DFT results

perovskite SrTiO3 with 4 Pb for Sr in 8 formula units, one quasi-random cell, stress-free by DFT-PBEsol (remark: not checked against measurements) -> ΔE vs. 0.5 SrTiO3 (perovskite) + 0.5 PbTiO3 (perovskite) 16.3 meV per formula unit